Calculated properties

VASP (PBEsol, Makov-Payne) predicts that Al₄₈N₄₈ containing selenium as an impurity has a depth of the (+/−) charge transition level of -0.0913 eV and an optical ionization energy of 0.608 eV.